{"compound": "Al2AsP", "space_group": "P3m1", "system": "+1% biaxial strain in the (0001) plane", "method": "GW (G₀W₀@PBE)", "theoretical band gap [eV]": 2.34}
{"compound": "Pb2SSe2Sn", "space_group": "Immm", "system": "+1.5% uniaxial strain along [100]", "method": "DFT (PBE)", "volume [Å³ per atom]": 28.9}
{"compound": "GaAs", "space_group": "R-3m", "system": "on the lattice of GaP", "measured": "unstrained GaAs (phase not stated): band gap = 1.4 eV (cesiated surface)", "method": "HSE06@PBE", "theoretical band gap [eV]": 0.59}
{"compound": "hafnium silicate", "space_group": "P2", "system": "+4.5% shear strain between [001] and [010]", "measured": "unstrained HfSiO4 (amorphous): band gap = 6.0 eV", "method": "HSE06@PBE", "theoretical band gap [eV]": 6.47}